Compound  Space group  System  Theory  Remark  Result
Sc2CuGeO5  P3m1  -  PBEsol+DMFT  -  largest paramagnetic-state d-shell local moment at long times 0.005 Bohr magnetons; highest instantaneous on-site magnetic moment of the d electrons 0.205 Bohr magnetons; quasiparticle mass enhancement 1/Z 1.000
HfMnGaC  P-6m2  -  PBEsol+DMFT  -  largest paramagnetic-state d-shell local moment at long times 0.965 Bohr magnetons; highest instantaneous on-site magnetic moment of the d electrons 2.133 Bohr magnetons; quasiparticle mass enhancement 1/Z 2.027
W2RuPt9  P4/mmm  -  PBEsol+DMFT  -  largest paramagnetic-state d-shell local moment at long times 0.650 Bohr magnetons; highest instantaneous on-site magnetic moment of the d electrons 1.679 Bohr magnetons; quasiparticle mass enhancement 1/Z 1.166
Co2NiO3  P-3m1  -  PBEsol+DMFT  not the ground state  largest paramagnetic-state d-shell local moment at long times 2.852 Bohr magnetons; highest instantaneous on-site magnetic moment of the d electrons 2.878 Bohr magnetons
MoCu3Co2  P-6m2  -  PBEsol+DMFT  -  largest paramagnetic-state d-shell local moment at long times 1.156 Bohr magnetons; highest instantaneous on-site magnetic moment of the d electrons 1.746 Bohr magnetons; quasiparticle mass enhancement 1/Z 3.021
Pd7Au2  P-31m  -  PBEsol+DMFT  -  largest paramagnetic-state d-shell local moment at long times 0.118 Bohr magnetons; highest instantaneous on-site magnetic moment of the d electrons 0.704 Bohr magnetons; quasiparticle mass enhancement 1/Z 1.221
CrNi6Al  P4/mmm  -  PBEsol+DMFT  -  largest paramagnetic-state d-shell local moment at long times 1.728 Bohr magnetons; highest instantaneous on-site magnetic moment of the d electrons 2.597 Bohr magnetons; quasiparticle mass enhancement 1/Z 2.449
C12H36Br2P4Tc  I-42m  at p = 1 GPa  PBEsol+DMFT  -  largest paramagnetic-state d-shell local moment at long times 0.926 Bohr magnetons; highest instantaneous on-site magnetic moment of the d electrons 1.593 Bohr magnetons